Computed values

| Compound | Space group | Theory | Result |
|---|---|---|---|
| tetragonal Bi<sub>2</sub>Ca<sub>2</sub>RbCs | P4mm | PBEsol | mean electron mass 0.16 electron masses |
| Pd3Si | Pm-3m | SG4 | volume 13.9 Å³ per atom |